First-principles data

When the polar Pca2₁ phase of ZrO2 with 6.25 cat.% Ga and compensating vacancies on 1.56% of O sites (epitaxially strained to the (001) plane of the polar phase at -2% biaxial strain, in its own lowest-energy orientation, single Zr30Ga2O63 SQS) is calculated with r2SCAN+rVV10, the average QTAIM atomic charge of Ga is 2.01 e, the average QTAIM atomic charge of Zr is 2.69 e and the average QTAIM atomic charge of O is -1.34 e.

When the aqueous cleavage of the Ti-N bond of TiF3-NHTi(OH)3 (a cluster model of the oxidised surface of a nitride of Ti) by F⁻ (3 further explicit waters, etchant at 1 mol/L, a path on which the metal first binds the new group) is calculated with LC-ωPBE-D3(BJ)/SMD//B3LYP-D4 (remark: this method missed its lab check; the metal has fewer neighbors than in many solids, so may react far more easily than its film; the metal may hold too few waters; ωB97M-V's barriers on metals are below measured ones; forms with a further bridge, which can be much lower, were left out), the overall free-energy barrier ΔG‡ (25 °C, largest climb from the reactants or any earlier minimum) is 35.7 kJ mol⁻¹ and the log10 k (Eyring, per bond, k in s⁻¹, 25 °C, 1 M etchant) is 6.5.

When a Zn atom (bonded to 4 O; 3.13 Å from the defect) at an O vacancy holding one H (charge +1; as H on metal; the missing O was bonded to 2 In and 2 Zn; nearest metals Zn at 1.9 Å, Zn at 2.2 Å, In at 2.4 Å, In at 2.4 Å and Zn at 3.1 Å) in amorphous In-Zn-O with In:Zn = 1:3 is calculated with LAK on r2SCAN geometries (remark: such values missed their lab check; a learned potential made the glass), the ⁶⁷Zn quadrupolar coupling constant C_Q is -19.6 MHz.

We ran r2SCAN+rVV10 on an isolated Pt adatom on the bare ZrN(100) surface (remark: this method missed its lab check on metal adatoms; the program warned about an electronic state) and found that its adsorption energy referenced to the isolated gas-phase atom (negative if bound) is -5.269 eV.